DFT results

| crystal | symmetry | system | functional | magnetic moment [μB per atom] |
|---|---|---|---|---|
| MnPd2Ga | I4/mmm | - | GGA-PBEsol | 1.02 |
| NiAu2 | I4/mmm | (110) surface, thickness t = 4.0 Å | PBEsol+SOC | 0.16 |
| Heusler Rh2NiSn | - | (110) surface, thickness t = 8.6 Å | HSE12 | 0.54 |
| Fe4Rh5Zn | P4/mmm | (110) surface, thickness t = 4.2 Å | HSEsol | 1.88 |